We ran ωB97X-D3(BJ) on gaseous Hf(OSi(OH)(OSiH3)2)(MeCp)(CH3)2 and found that its molecular dipole moment is 1.81 D.